DFT results

Crystal; Symmetry; Case; Method; Specific surface energy [J m-2]
chalcopyrite-ordered In0.5Ga0.5As(110); -; 6.2-Å-thick slab; PET-OMAD-S (machine-learned potential); 0.59
rhombohedral Al4NP3(11-20); R3m; 9.2-Å-thick slab; MACE-MPA-0+D3(BJ) (machine-learned potential); 0.80